{"formula": "amorphous mixed oxide of indium, gallium and zinc in the atomic proportions 2:3:1", "case": "O atom (bonded to 2 In and 2 Ga at 1.86 to 2.62 Å), quenched, defect-free, sample ID 3", "xc": "DFT (r2SCAN)", "remark": "such values missed their lab check; a learned potential made the glass", "¹⁷O quadrupolar coupling constant C_Q [MHz]": -2.90, "EFG asymmetry parameter η": 0.50}
{"formula": "V-for-W substitution in amorphous Ta40W35Si25", "case": "averaged over sites", "xc": "PBEsol on r²SCAN geometries", "remark": "not checked against measurements; a learned potential made the glass; only 2 sites gave a value", "E_sub with μ_V and μ_W set to the bulk elements [eV]": -0.46}
{"formula": "interstitial nitrogen near the interface of SiO2 on Si3N4", "case": "interface 2, 1.1 Å into a-SiO2, charge +1: bonded to 1 N + 1 Si, charge -3: bonded to 3 Si", "xc": "TASK", "remark": "one site in one model; shallow levels aren't counted; includes a wider rearrangement of the stack; the defect moves or rebonds away from this site", "thermodynamically stable charge state with E_F at the valence band maximum of amorphous Si3N4 [e]": -1, "q(E_F = E_CBM), a-Si3N4 [e]": -3}
{"formula": "amorphous mixed oxide of indium, gallium and zinc in the atomic proportions 1:3:2", "case": "O atom (bonded to 1 In, 1 Ga and 1 Zn; 3.59 Å from the defect) at interstitial H (charge +1; as a hydroxyl; nearest metals Zn at 2.3 Å, Ga at 2.3 Å, Zn at 2.8 Å, Ga at 2.9 Å and Ga at 3.0 Å)", "xc": "LAK on r²SCAN geometries", "remark": "such values missed their lab check; a learned potential made the glass; includes a lasting rearrangement of the glass", "¹⁷O quadrupolar coupling constant C_Q [MHz]": 6.11}